crystal	space group	system	functional	remark	result
interstitial Ni solute atom in hydrogenated amorphous silicon carbonitride SiCN:H (21% H)	-	charge 0, mean over cells' lowest sites	DFT (r2SCAN)	this method missed its lab check; the glass is a bond-switching model; the guest binds to a flaw of the glass in some cells	nearest-neighbor distance of Ni 1.86 Å
amorphous Ga2O3	-	O atom (bonded to 3 Ga; 3.09 Å from the defect) at an O vacancy (charge 0; the missing O was bonded to 3 Ga; nearest metals Ga at 1.6 Å, Ga at 1.6 Å, Ga at 2.7 Å, Ga at 3.1 Å and Ga at 3.6 Å)	DFT (r2SCAN)	such values missed their lab check; a learned potential made the glass	¹⁷O quadrupolar coupling constant C_Q 5.02 MHz; ηQ 0.29
hydroxylated monoclinic HfO2(001) surface bearing 7.6 bridging OH/nm²	-	etch step *Hf + *OH + HF(g) + NH3(g) → *Hf-F + H2O(g) + NH3(g) (HF turning OH into H2O, with NH3 as the proton's relay), 1.06 nm² cell	r2SCAN+rVV10	the saddle covers only a later part of the step	r(Hf-F) at the TS, bond formed 2.01 Å; r(N-H) at the TS, bond formed 1.03 Å; r(O-H) at the TS, bond formed 1.19 Å; r(F-H) at the TS, bond broken 1.83 Å; r(N-H) at the TS, bond broken 1.33 Å; r‡(O-Hf), shorter of two cleaved bonds 2.17 Å
vacancy on the Si sublattice at the Pd-terminated (11-20) surface of Fe2P-type Pd2Si	-	ideal cut, lowest-energy termination	DFT (PBEsol)	the same calculation in r2SCAN missed its lab check on pure metals' adatoms; its lowest form is Pd vacancy plus Pd on Si's site; a lower path may exist; this ideal face wouldn't be stable in equilibrium; the crystal distorts easily, so it may depend on the cell	migration barrier parallel to [001] 0.74 eV; ΔEf + ΔEm for diffusive transport along [001], stoichiometric crystal at 300 °C 1.86 eV; migration energy in the [001] direction referenced to the lowest metastable state on the path 0.64 eV; TS energy along [001] relative to the unreconstructed defect 0.68 eV; migration energy barrier transverse to [001] 1.19 eV; total activation energy of diffusion (E_form + E_mig), direction perpendicular to [001], stoichiometric crystal at 300 °C 2.31 eV
hydroxylated monoclinic ZrO2(001) surface with a bridging OH density of 7.5 nm⁻²	-	reaction O-Hf(C5H5)(NMe2)2* + H2O → O-Hf(C5H5)(NMe2)(OH)* + HNMe2 (co-reactant's ligand exchange; following O-H* + HfCp(NMe2)3 → O-Hf(C5H5)(NMe2)2* + HNMe2; the grafted Hf is bonded to two O and one OH of the surface), 1.07 nm² cell	ωB97M-V//r2SCAN+rVV10	not checked against measurements	pre-reaction adsorption energy, negative when bound -0.94 eV; energy of the separated products relative to the separated reactants -0.42 eV; E(separated products, best site found) − E(separated reactants) -1.03 eV; energy of the adsorbed products relative to the separated reactants, before desorption -0.61 eV; product desorption energy 0.19 eV
cubic Y2O3	Ia-3	F on O's site next to Si on Y's site, charge -1, C1 symmetry, local vibrational mode: the highest of 2, mainly a stretch of O-Si	DFT (r2SCAN)	its lab check passed, but had no case like this	harmonic frequency ω 753 cm^-1; harmonic wavenumber for ²⁸Si → ³⁰Si isotopic substitution at the Si atom of the defect 746 cm^-1; ¹⁸O-labelled mode wavenumber in the harmonic approximation (label replacing one ¹⁶O at 1.71 Å from the Si of the defect) 729 cm^-1
Si dangling bond (backed by three N) with P in place of the Si near the interface of SiO2 on Si3N4 (model 2)	-	2.3 Å into the amorphous Si3N4 from interface 1	HISS	one site in one model; a metastable level in HSE06; the defect moves or rebonds away from this site; its depth differs with its charge; the same calculation in HSE06 missed its lab check	thermodynamic charge-state transition energy (-1/-2) measured from the valence band top of amorphous Si3N4 3.48 eV
pristine (111) facet of Ag	-	ordered monolayer of the phosphonic acid C11H25O4P (R-PO(OH)2 → RPO3H* + ½ H2, R = 11-hydroxyundecyl), 4.63 molecules per nm², 1 per cell	optB88-vdW on rev-vdW-DF2 geometries	this kind of calculation missed its lab check; such changes were mostly too negative; noisy by about 0.05 eV	work-function modification Δϕ due to the coating -0.30 eV
amorphous InGaZnO4 surface model (OH coverage = 6.9 nm⁻²)	-	band of the bend of OH bonded to two Zn (mixed with the W-F stretch of F bonded to W; the lower in wavenumber of 2 such; one mode per cell) at the reacting site before the step O-H* + O-WF5* → (O)2WF4* + HF (earlier: WF6 binds at O-H and loses F as HF), 1.2 nm² cell	DFT (PBEsol)	such values missed their lab check in r2SCAN+rVV10; one small patch, and a learned potential made the glass	harmonic frequency ω 666 cm^-1
gallium zinc oxide (amorphous, 5 Ga per 1 Zn)	-	Ga atom (with a share of the trapped electrons; neighbours O at 1.92, 1.92, 1.93 and 2.33 Å; nearest metal Ga at 2.41 Å; 1.76 Å from the defect) at an O vacancy (charge 0; the missing O was bonded to 3 Ga and 1 Zn; nearest metals Ga at 1.4 Å, Ga at 1.8 Å, Zn at 2.6 Å, Ga at 2.8 Å and Ga at 3.5 Å)	DFT (r2SCAN)	such values missed their lab check; a learned potential made the glass; includes a lasting rearrangement of the glass	C_Q(⁷¹Ga) -19.1 MHz; ηQ 0.56
Sc,Cl-codoped polar orthorhombic Hf0.5Zr0.5O2 (Pca2₁) with Sc on 6.25% of cation sites and Cl on 3.12% of anion sites	-	stress-free, one quasi-random Hf15Zr15Sc2O62Cl2 cell, single domain, axis 1 the long one and 3 along the polarization as counted from fluorite	r2SCAN+rVV10	-	clamped-ion piezoelectric coefficient e33 0.59 C/m2; e33^int -2.27 C/m2; C33 (clamped-ion) 417 GPa
polar orthorhombic (Pca21) Hf0.5Zr0.5O2 with Sn on 6.25% of the cation sites	-	(111) film at -2% biaxial strain, one quasi-random Hf15Zr15Sn2O64 cell, single domain, axis 1 the long one and 3 along the polarization as counted from fluorite	r2SCAN+rVV10	not checked against measurements	elastic constant C44 97 GPa; elastic constant C55 102 GPa; elastic constant C66 142 GPa